- ordered SnSi1.5Ge0.5C2 (11-20) surface [P3m1, No. 156], film 3.4 angstroms in thickness: LDA E_vac − E_CBM 4.00 eV